We ran r²SCAN + spin-orbit coupling on N2O3 (P212121) and found that its r²SCAN bandgap including SOC is 1.43 eV.
When Eu(BF4)Cl (Pmn21) is calculated with DFT (r2SCAN), the m*_DOS (electrons) is 1.1 m_0, the electron effective density of states (Nc) at 300 K is 3e+19 per cm³, the energy difference from the first conduction band to the next with the same spin is 0.05 eV, the energy separation to the opposite-spin conduction band minimum is 0.47 eV and the energy separation to the next valence band of the same spin is 0.00 eV.